First-principles data

With rVV10, we obtain for a $\mathrm{V_{S}}^{×}$ center (site 1 of 3) in hexagonal W$_3$NbS$_6$Se$_2$ (P-6m2, #187) (36-atom cell, from the pure elements) a defect formation enthalpy ΔH$_f$ of 3.46 eV.
Calculations on a neutral Ti-on-In antisite in HfTiInN (P-3m1) (32-atom cell, from the pure elements) with r2SCAN+SOC (remark: doubtful: it includes the strain energy of another functional's geometry) yield a defect formation enthalpy ΔH$_f$ of 0.78 eV.
Calculations on a $\mathrm{He_{i}}^{×}$ center in tetragonal SnAgPd$_2$ (P4/mmm, #123) (32-atom cell, from the pure elements) with mBEEF (remark: doubtful: it includes the strain energy of another functional's geometry) yield a defect formation enthalpy ΔH$_f$ of 2.75 eV.
With PBEsol, we obtain for a neutral Mg vacancy in MgCd2ZnO4 (P1) (32-atom cell, from the pure elements) (remark: doubtful: it relaxed to a cell whose proportions differ from the given one's by over 8%) a defect formation enthalpy ΔH$_f$ of 8.42 eV.
With r2SCAN+SOC, we obtain for a $\mathrm{H_{i}}^{×}$ center in tetragonal La$_6$CaTe$_8$ (I4/mmm, #139) (30-atom cell, from the pure elements) (remark: doubtful: it includes the strain energy of another functional's geometry) a defect formation enthalpy ΔH$_f$ of -0.02 eV.
With mBEEF, we obtain for a $\mathrm{V_{Se}}^{×}$ center in rhombohedral ordered Sr$_{0.5}$Ca$_{0.5}$S$_{0.5}$Se$_{0.5}$ (R3m, #160) (28-atom cell, from the pure elements) (remark: doubtful: it includes the strain energy of another functional's geometry) a defect formation enthalpy ΔH$_f$ of 4.93 eV.
Calculations on a $\mathrm{V_{Zn}}^{×}$ center in monoclinic Zn$_2$Pd$_5$La$_5$ (C2/m, #12) (36-atom cell, from the pure elements) with HSE06 (remark: doubtful: it includes the strain energy of another functional's geometry) yield a defect formation enthalpy ΔH$_f$ of 0.75 eV.
With PET-OMat-S (machine-learned potential), we obtain for a $\mathrm{V_{Fe}}^{×}$ center in cubic Fe$_4$TiMg (F-43m, #216) (24-atom cell, from the pure elements) a defect formation enthalpy ΔH$_f$ of 2.24 eV.